First-principles data

According to r²SCAN+rVV10, triclinic PdPtI4 (P-1) has a computed lowest direct bandgap of 0.98 eV. At the r2SCAN level, rhombohedral SrPb3 (R-3m) shows a ρ of 9.23 g cm⁻³, a formation energy ΔEcp relative to the most competing phases of 22 meV per atom, a cohesive energy Ec of 2.99 eV/atom and a density of states at the Fermi level of 0.44 per eV per atom. According to PBE, A15 Zr3Pb has a total magnetic moment per atom of 0.00 μ_B/atom. At the an optimally tuned hybrid (PBE-based) level, Li3VO4 (Pmn21) shows a computed energy difference ΔEg between the smallest direct and fundamental band gaps using the optimally tuned (OT) hybrid of 0.07 eV, a tuned percentage of short-range HF exchange of 25.7 % and a spatial spread of the Wannier orbital on which the hybrid functional is tuned of 0.99 Å². According to r²SCAN+U fit to orders, α-manganese dioxide (transition: Néel) has a mean-field T_N from exchange constants fitted to magnetic orderings of 158 K, a Weiss temperature θ from a fit to spin-configuration energies of -12 K, a magnon bandwidth W from a fit to the energies of magnetic configurations of 34 meV and a magnon velocity vm by energy-mapping analysis of 5.2 km s⁻¹. Experiment gives MnO2 (phase not stated) a Curie-Weiss temperature of -480 K. According to PBE, monoclinic NaMn2F7 (C2/c) has a ρ of 2.88 g cm⁻³, a formation energy ΔEcp relative to the most competing phases of 24 meV per atom, a cohesive energy Ec of 4.22 eV/atom and a density of states at the Fermi level of 0.02 per eV per atom. At the r2SCAN level, tetragonal Sr2(SO4)F2 (I-42m) shows a ρ of 3.75 g cm⁻³ and a cohesive energy Ec of 5.11 eV/atom. At the r²SCAN+U+rVV10 level, monoclinic CaCrF5 (C2/c) shows a ρ of 3.18 g cm⁻³ and a formation energy ΔEcp relative to the most competing phases of 21 meV per atom. At the r²SCAN+rVV10 level, GdMn2 (Fd-3m) shows a bulk elastic modulus of 54 GPa. According to r2SCAN, cubic MnVSe2 (Fd-3m) has a V/N of 19.4 Å³ per atom. At the HSE06 level, LiLuTeSe (P-3m1) shows a computed VBM–CBM gap of 1.25 eV. According to HSE06, Cs2SnO3 (Cmcm) has a computed VBM–CBM gap of 4.28 eV. According to r²SCAN+rVV10, AuTlAs (Cmce) has a formation enthalpy of -0.05 eV/atom. According to r²SCAN+rVV10, orthorhombic Li2Tl2SnTe4 (Fmm2) has a total magnetic moment per atom of 0.00 μ_B/atom. At the PBE level, Mg2NbNi3Sb3 (P3m1) shows a V/N of 18.6 Å³ per atom. According to HSE06, monoclinic RuPS (P21/c) has a computed VBM–CBM gap of 1.25 eV.